Calculated properties

| formula | symmetry | method | bulk modulus B [GPa] |
|---|---|---|---|
| monoclinic tantalum tungsten nitride Ta35WN18 | Cm, No. 8 | DFT-PBEsol | 305 |